ωB97M-V//ωB97X-D3(BJ) gives gaseous Fe(CO) (name: carbonyliron) (remark: a ground state's spin is unsure) a proportion of Fe 4s character in the vertically ionised molecular orbital of 72 %, a proportion of C 2s character in the vertically ionised molecular orbital of 10 %, a hole-orbital weight outside the occupied free-atom shells (vertical ionization) of 15 % and a root-mean-square orbital radius r_rms of the electron removed by vertical ionization of 1.7 Å. harmonic transition-state theory on rev-vdW-DF2 predicts that the reaction AlH2(acac)* → AlH(acac)* + H* on Ni(111) (acac: acetylacetonate) (remark: this method missed its lab check on barriers; a bond is so stretched that an adsorbate may be little more than its pieces; a pose with a barely broken bond is lower) has a log10 of the forward rate constant in s⁻¹ at 200 °C of 12.9, a log10 of the forward rate constant in s⁻¹ at 300 °C of 12.9 and a log10 of the forward rate constant in s⁻¹ at 400 °C of 12.9. HSE06 gives an N dangling bond (backed by two Si) with O in place of the N near the interface of Si4O5N2 on Si(001) (4.5 Å into the a-Si₄O₅N₂ from interface 2) (remark: one site in one model) an integrated spin density in charge state 0 of 0.00 Bohr magnetons, a closest-neighbor bond length of the O atom, to Si, charge state 0 of 1.632 Å and an intrinsic atomic orbital (IAO) partial charge of O in charge state 0 of -0.90 e. transition-state theory on HSE06-D3(BJ)//r2SCAN+rVV10 gives the reaction O-H* + Ru(EtCp)2 → O-Ru(EtCp)* + EtCpH (Ru(EtCp)2 = bis(ethylcyclopentadienyl)ruthenium) at a full inhibitor layer of butylphosphonic acid (bound by BuPO3H2 + OH* → PC4H10O3* + H2O; 3.4 per nm²) on amorphous SiO2 with 4.1 OH per nm² (1.45 nm² cell, gas at 10 Pa) (remark: not checked against measurements; from a constrained structure, not a true saddle; one patch of a glass that a learned potential made; the final products' energy is unknown; the slab has a lower form; with estimated vibrations) a log10 of the site-normalised net rate (s⁻¹) at 150 °C, parallel reactions not considered of -91.1, a log10 of the site-normalised net rate (s⁻¹) at 250 °C, parallel reactions not considered of -74.3 and a log10 of the site-normalised net rate (s⁻¹) at 350 °C, parallel reactions not considered of -62.9. optB88-vdW//r2SCAN+rVV10 predicts that the reaction N-H* + HfCp2Me2 → N-Hf(C5H5)Me2* + CpH (HfCp2Me2 = bis(cyclopentadienyl)dimethylhafnium) on AlN(0001) with 3/4 ML NH₂ and 1/4 ML NH₃ on the top-layer Al atoms (lateral cell area: 1.00 nm²) (remark: r2SCAN+rVV10 missed its lab check on barriers; crowded by its periodic images; the polar slab has an unscreened field) has an activation barrier from the adsorbed state of 2.45 eV and a transition-state energy relative to the separated reactants of 1.63 eV. HSE06 on r2SCAN+rVV10 geometries predicts that a free-standing (101) film of 8 cation layers cut from polar orthorhombic (Pca21) Hf0.5Zr0.5O2 (polar axis c, Hf and Zr in alternate planes, at -3% biaxial strain, with 1 × (OH⁻ added on the positive face and H⁺ added on the negative face) per 35 Å² cell) (remark: not checked against measurements; sensitive to the arrangement of H) has an E_vac at the face with positive polarisation charge referenced to E_vac at the face with negative polarisation charge of 0.07 eV. binary-encounter-Bethe (BEB) theory on Hartree-Fock orbitals with an ωB97M-V threshold predicts that gaseous Ru(allyl)Cl(CO)2 (name: (allyl)dicarbonylchlororuthenium) (remark: not checked against measurements; Hartree-Fock's electronic state may differ from DFT's) has an electron-impact total ionization cross section (TICS) at 70 eV of 19.8 Å², an electron-impact total ionization cross section (TICS) at 100 eV of 19.7 Å², an electron-impact total ionization cross section (TICS) at 200 eV of 16.1 Å², an electron-impact total ionization cross section (TICS) at 500 eV of 9.74 Å² and an electron-impact total ionization cross section (TICS) at 1000 eV of 5.97 Å². optB88-vdW//r2SCAN+rVV10 gives the reaction MoO2Cl2 → MoOCl2* + O* at a full inhibitor layer of acetic acid (bound by AcOH → C2H3O2* + ½ H2; 7.6 per nm²), less one molecule per cell, on clean ruthenium (0001) surface (lateral cell area: 1.57 nm²) (remark: not checked against measurements) a reaction energy before product desorption, relative to the separated reactants of -0.27 eV.